Simulation summary

Compound  Space group  Case  Functional  Density of states within about 0.2 eV of the Fermi level [states/eV per atom]  Energy relative to the unstrained cell [meV/atom]  Uniaxial stress, positive in tension [GPa]
Ni$_4$AlAs$_3$  P$\bar{6}$m2, No. 187  -1.5% uniaxial strain along [0001]  PBEsol  0.535  1.656  -2.701